Calculated properties

SrWF6 (Fm-3m) (started as I4/m) was studied in r²SCAN, where its calculated band gap equals 0.00 eV. CdI3 (C2) (+2.4% biaxial strain parallel to (100), zero out-of-plane strain) was studied in HSE, where its calculated band gap equals 2.81 eV. Within HSE, RuNiZr2 (Pmc21) is found to have a calculated band gap of 0.00 eV. SrBa4O5 (I4/m) was studied in B3LYP+SOC, where its calculated band gap equals 3.89 eV. HfCdZn3O6 (R3m) was studied in GGA-PBEsol, where its calculated band gap equals 0.00 eV. HfMgN2 (P3m1) ((11-20) plane strained biaxially by -1.5%) was studied in r2SCANh, where its calculated band gap equals 3.46 eV. Ga3BAs4 (Cm) was studied in r2SCANh, where its calculated band gap equals 1.16 eV. pyrochlore bismuth stannate (Fd-3m) (+2% [110] uniaxial strain) was studied in HSE, where its calculated band gap equals 3.80 eV. When unstrained Bi2Sn2O7 (phase not stated) is measured, the optical gap is 2.79 eV (powder, direct-transition Tauc plot, UV-vis diffuse reflectance). Within OFR2, MnFe8Ni3 (Pmmm) (at 7.5 GPa) is found to have a calculated band gap of 0.00 eV. LaSc2ZnN (P4/mmm) was studied in HISS, where its calculated band gap equals 0.00 eV. TiWHf2O8 (C222) was studied in GGA-PBEsol, where its calculated band gap equals 0.00 eV. AuVTi2 (Ama2) was studied in vdW-DF3-opt1, where its calculated band gap equals 0.00 eV. Within GW (G₀W₀@HSE06), Ti3PtS8 (R-3m) is found to have a calculated band gap of 1.02 eV. Within TASK, AlTe (Fm-3m) is found to have a calculated band gap of 0.00 eV. La2Pd2ZnCd (P-3m1) was studied in mBEEF, where its calculated band gap equals 0.00 eV. Within DFT-LDA, MgGeTe2 (P4/mmm) is found to have a calculated band gap of 0.00 eV. Within AM05, Cd3SeTe2 (Immm) is found to have a calculated band gap of 0.00 eV. Within GGA-PBEsol, CV2 (Pbcn) (-1% [100] uniaxial strain) is found to have a calculated band gap of 0.00 eV. In the lab, unstrained VC0.5 (alloy, orthorhombic, Pbcn) shows a band gap of 0 eV (a metal, no gap). Within r2SCAN0, GaAl2Cu3Se6 (C2) is found to have a calculated band gap of 2.55 eV. Within HSE06+D3(BJ), C8H18N2Te4 (C2/m) (at 1 GPa) is found to have a calculated band gap of 0.97 eV. Within HSE, NbTiO4 (C2/m) is found to have a calculated band gap of 0.00 eV. Within WC, AgCl3 (R-3m) is found to have a calculated band gap of 0.48 eV. Within HSE12, Pb2Mg2CsAs3 (Pmmm) is found to have a calculated band gap of 0.00 eV. MgNi2AgSc4 (R-3m) was studied in HISS, where its calculated band gap equals 0.00 eV.